Computed values

compound	symmetry	system	method	r_min(Ba–P), charge state q = +2 [Å]	off-center distance of the Ba dopant, charge state +2 [Å]	r_min(Ba–P), charge state q = 0 [Å]	off-center distance of the Ba dopant, charge state 0 [Å]	r_min(Ba–P), charge state q = -1 [Å]	off-center distance of the Ba dopant, charge state -1 [Å]
tetragonal AlInP2	P-4m2	point defect Ba_Al	DD-RSH-CAM	3.00	0.86	2.89	0.64	2.93	0.60